DFT results

1. C_i at the Σ3 (112)[1-10] STGB in CsCl-type RuAl, solute concentration per unit boundary area: 1.15 nm⁻²: PBEsol + Landauer transport (remark: the same calculation in r2SCAN missed its lab check on pure metals' clean boundaries) specific resistance added to the clean boundary's 0.066 fΩ m², specific resistance 0.687 fΩ m², mean electron reflection probability 48.4 %, Landauer conductance per area 0.7042 ×10¹⁵ S/m²
2. HfGa2 in I41/amd, crystal structure from r2SCAN: r²SCAN + Boltzmann transport with a constant mean free path (remark: this method missed its lab check; a component's sign depends on the scattering that is assumed; the bands' parts of the mean Hall coefficient nearly cancel, so unequal scattering could change even its sign) ordinary weak-field Hall coefficient at 295 K (negative if electron-like) (field along a) 0.760 ×10⁻¹⁰ m³/C, ordinary weak-field Hall coefficient at 295 K (negative if electron-like) (field along c) 1.99 ×10⁻¹⁰ m³/C, ordinary weak-field Hall coefficient at 295 K (negative if electron-like) (averaged over directions) 1.17 ×10⁻¹⁰ m³/C
3. unsupported (100) nanosheet comprising 8 cationic layers of orthorhombic Pca21-Hf0.5Zr0.5O2, polar c axis, layer-by-layer Hf/Zr ordering, no adsorbates: r²SCAN+rVV10 (remark: not checked against measurements) mean bond length in cation layer 7 (counted from the polarization's positive face) 2.118 Å, mean bond length in cation layer 8 (counted from the polarization's positive face) 2.051 Å
4. cubic CeO2, indium dopant on a cerium site (In_Ce): DFT (r2SCAN) (remark: this charge state isn't settled) distance from the In atom to its nearest neighbour, O (charge +3) 2.15 Å, displacement of the In atom from the lattice site (charge +3) 0.47 Å